CO adsorbed on bare monoclinic HfO2(-111), coverage 0.76 per nm², intact | r²SCAN+rVV10 | length of the shortest adsorbate-to-surface C-Hf bond: 2.50 Å | largest C-O bond length change upon adsorption: -0.004 Å
orthorhombic RhSi [No. 62], (110) surface, outer planes as cut: Si/Rh2/Si/Si at depths of 0.0/0.5/1.0/1.4 Å, axes: 5.6 × 3.1 × 6.4 Å | rev-vdW-DF2 (remark: not checked against measurements) | surface energy: 2.20 J m-2
hydroxylated α-cristobalite SiO$_2$(101) (single silanols, 4.9 OH/nm²), C atom (in C6H19HfN4; bonded to 3 H and N; one of 2 alike) of the adsorbed product of the step O-Hf(NEtMe)3* + N2H4 → O-Hf(NEtMe)2(NHNH2)* + HNEtMe (earlier: Hf(NEtMe)4 binds at O-H and loses NEtMe as HNEtMe), coverage 0.61 per nm² | HSE06 ΔSCF on r²SCAN+rVV10 geometries (remark: not checked against measurements; the product may have lower forms) | C 1s core-level shift relative to C bonded to 3 H and one N in gas-phase Hf(NEtMe)4: 0.14 eV
bare RuAl(110), surface Ru atom (bonded to 6 Al and 4 Ru, and to In of the adsorbate; level with the adsorbate-free surface's top heavy atom; one of 2 alike) beside reacted InMe3 (split into CH3In (on Al and Ru) and 2 × CH3 (on Al and Ru)), coverage 1.00 per nm² | RPBE ΔSCF on r²SCAN+rVV10 geometries (remark: its lab check passed, but had no case like this; other products may be lower) | Ru 3d5/2 relative binding energy (substrate line set to zero): -0.04 eV
Mo(110), with half a layer of O in threefold hollows (2×1), surface Mo atom (bonded to H, 2 O and 10 Mo; 1.1 Å below the adsorbate-free surface's top heavy atom) beside reacted SiH3(NiPr2) (split into C6H16NSi (on O) and H (on Mo)), coverage 0.89 per nm² | r²SCAN+rVV10 (remark: other products may be lower) | bonded Mo–H distance: 1.99 Å | shortest Mo-O bond distance: 2.04 Å | Mo-O bond length (max): 2.22 Å | d$_{min}$(Mo–Mo): 2.65 Å | longest Mo-Mo bond distance: 3.20 Å
diamond cubic Si [Fd-3m], interstitial C next to interstitial O, charge 0, Cs symmetry, local vibrational mode: the 5th highest of 5 | r2SCAN | harmonic vibrational frequency: 532 cm-1 | ω$_{harm}$ (¹⁶O→¹⁸O at defect O): 527 cm-1
reaction Si(SiCl$_3$)(g) + e⁻ → Si(g) + SiCl$_3$⁺(g) + 2e⁻ | B2GP-PLYP-D3(BJ)//ωB97X-D3(BJ) (remark: not checked against measurements) | thermochemical threshold E$_{th}$(0 K): 10.52 eV
the gas-phase reaction TiCl3(StBu) → TiCl3(SH) + Me2C=CH2 | transition-state theory on PBE0-D3(BJ)//ωB97M-V (remark: not checked against measurements; a lower saddle may have been missed) | common logarithm of the unimolecular rate coefficient in the high-pressure limit (s⁻¹), 200 °C: -2.2 | common logarithm of the unimolecular rate coefficient in the high-pressure limit (s⁻¹), 300 °C: 0.6 | common logarithm of the unimolecular rate coefficient in the high-pressure limit (s⁻¹), 400 °C: 2.6